Computed values

Crystal, Symmetry, System, Method, Density of states within about 0.4 eV of the Fermi level [states/eV per atom], Spin polarisation near the Fermi level [%], Net spin moment of the cell [μB], Largest spin moment on one atom [μB]
tetragonal LaMn2BSi2, #123, "neutral Si antisite on the Mn site (SiMn), 24-atom cell", r²SCAN, 0.430, -9.59, 15.81, 2.489